With DFT (r2SCAN), we obtain for diffusion of interstitial chlorine in zincblende BAs (F-43m) (singly negative) a migration barrier (in all three dimensions) of 1.59 eV. With HSE06 on a learned potential's paths, we obtain for diffusion of interstitial copper in Cu3TaTeSe3 (R3m) (ion charge: 1, path: the easiest) a migration barrier of 0.18 eV. With DFT (r2SCAN), we obtain for V_{Ru}-mediated Mo_{Ru} diffusion in hcp Ru (P6_3/mmc) a migration barrier (in all three dimensions) of 2.37 eV, a top of the highest hop in which the guest moves of 1.58 eV, an activation energy of diffusion of 5.20 eV, a vacancy formation energy of 2.89 eV and a solute-vacancy binding energy (positive if they attract) of 0.05 eV. Calculations on Hf migration by the interstitial mechanism in ZnS (zinc-blende, charge +4) with RPA+ on HSE06's orbitals (remark: In r2SCAN a form with the displaced host atom further from the guest, or the host further rearranged, lies up to 0.3 eV below the lowest compact form; this method missed its lab check) yield a migration barrier (in all three dimensions) of 0.83 eV. Calculations on diffusion of interstitial chromium in rhombohedral YOF (R-3m) (triply positive, unpaired electrons: 3) with hybrid DFT (HSE06) (remark: r2SCAN's barrier changed by +0.56 eV from the smaller supercell to the larger, so it may not be converged in the cell's size; In r2SCAN the search met a form with two or more host atoms on other elements' sites, 2.6 eV under the path's top) yield a migration barrier (within the (0 0 1) plane) of 3.20 eV. With RPA+ on r2SCAN's orbitals, we obtain for V_{Al}-mediated Hf_{Al} diffusion in wurtzite AlN (doubly negative) (remark: this method missed its lab check) a migration barrier (in all three dimensions) of 2.99 eV. With RPA+ on HSE06's orbitals, we obtain for V_{Al}-mediated Si_{Al} diffusion in θ-Al2O3 (doubly negative) (remark: this method missed its lab check) a migration barrier (along [0 1 0]) of 3.46 eV. Calculations on V_{Si}-mediated N_{Si} diffusion in 4H-SiC (doubly negative, unpaired electrons: 1) with DFT (r2SCAN) (remark: this method missed its lab check) yield a migration barrier (within the (0 0 1) plane) of 5.86 eV.